Computed values

formula; space group; method; result
SrLaAg2Ga2; #164; hybrid DFT (HSE06); "stiffness matrix element C33 52.84 GPa; stiffness matrix element C44 15.65 GPa; Hill-averaged Poisson ratio 0.317; aggregate compressional wave velocity V_P 3.325 km s⁻¹; shear sound speed (polycrystalline) 1.722 km s⁻¹; θ_D from elastic constants 194.9 K"
Nb3Mo4Cu; I4/mmm; hybrid DFT (HSE06); "stiffness matrix element C33 311.5 GPa; stiffness matrix element C44 39.09 GPa; Hill-averaged Poisson ratio 0.394; aggregate compressional wave velocity V_P 5.510 km s⁻¹; shear sound speed (polycrystalline) 2.308 km s⁻¹; θ_D from elastic constants 308.9 K"
YIn4N5; #119; DFT-PBEsol; "stiffness matrix element C33 158.9 GPa; stiffness matrix element C44 55.76 GPa; Hill-averaged Poisson ratio 0.353; aggregate compressional wave velocity V_P 5.389 km s⁻¹; shear sound speed (polycrystalline) 2.566 km s⁻¹; θ_D from elastic constants 341.4 K"
Ru6ZnSi; #123; DFT-PBEsol; "stiffness matrix element C33 405.3 GPa; stiffness matrix element C44 133.5 GPa; Hill-averaged Poisson ratio 0.338; aggregate compressional wave velocity V_P 6.204 km s⁻¹; shear sound speed (polycrystalline) 3.069 km s⁻¹; θ_D from elastic constants 434.2 K"
BaSrAu2; P4/mmm; hybrid DFT (HSE06); "stiffness matrix element C33 59.66 GPa; stiffness matrix element C44 14.80 GPa; Hill-averaged Poisson ratio 0.306; aggregate compressional wave velocity V_P 2.549 km s⁻¹; shear sound speed (polycrystalline) 1.348 km s⁻¹; θ_D from elastic constants 143.9 K"
TaSnSSe3; #156; HSE06+D3(BJ); "stiffness matrix element C33 57.97 GPa; stiffness matrix element C44 17.50 GPa; Hill-averaged Poisson ratio 0.239"
YNiSi; #194; DFT-PBEsol; "stiffness matrix element C33 106.8 GPa; stiffness matrix element C44 56.08 GPa; Hill-averaged Poisson ratio 0.335; aggregate compressional wave velocity V_P 5.505 km s⁻¹; shear sound speed (polycrystalline) 2.743 km s⁻¹; θ_D from elastic constants 352.0 K"
TlSbF6; R-3; DFT-PBEsol; "stiffness matrix element C33 28.38 GPa; stiffness matrix element C44 5.07 GPa; Hill-averaged Poisson ratio 0.295; aggregate compressional wave velocity V_P 2.062 km s⁻¹; shear sound speed (polycrystalline) 1.112 km s⁻¹; θ_D from elastic constants 144.8 K"
Si5Sn; #156; optPBE-vdW; "stiffness matrix element C33 161.0 GPa; stiffness matrix element C44 45.06 GPa; Hill-averaged Poisson ratio 0.218; Vickers hardness (empirical model) 7.569 GPa; aggregate compressional wave velocity V_P 6.671 km s⁻¹; shear sound speed (polycrystalline) 4.005 km s⁻¹"
W4GeSi7; P4mm; DFT-PBEsol; "stiffness matrix element C33 533.0 GPa; stiffness matrix element C44 204.4 GPa; Hill-averaged Poisson ratio 0.169; aggregate compressional wave velocity V_P 6.869 km s⁻¹; shear sound speed (polycrystalline) 4.336 km s⁻¹; θ_D from elastic constants 595.8 K"
TaW3Mo3Al; #146; DFT-PBEsol; "stiffness matrix element C33 357.0 GPa; stiffness matrix element C44 141.2 GPa; Hill-averaged Poisson ratio 0.319; aggregate compressional wave velocity V_P 5.370 km s⁻¹; shear sound speed (polycrystalline) 2.770 km s⁻¹; θ_D from elastic constants 368.7 K"
W5TaAl2; #115; DFT-PBEsol; "stiffness matrix element C33 495.2 GPa; stiffness matrix element C44 118.9 GPa; Hill-averaged Poisson ratio 0.263; aggregate compressional wave velocity V_P 5.368 km s⁻¹; shear sound speed (polycrystalline) 3.043 km s⁻¹; θ_D from elastic constants 404.4 K"